| formula | symmetry | system | method | work function [eV] |
|---|---|---|---|---|
| Sc3AgIn2 | P4/mmm | (110)-oriented surface, 7.1 Å thick | HISS | 3.93 |
| Ni5Cu6 | C2/m | (100)-oriented surface, 12.2 Å thick | r2SCAN | 4.59 |
| Fe3As | Pm-3m | (111)-oriented surface, 6.2 Å thick | PBEsol | 4.56 |
| TaW2Mo | P4mm | (110)-oriented surface, 9.0 Å thick | r2SCAN+D3(BJ)-ATM | 4.71 |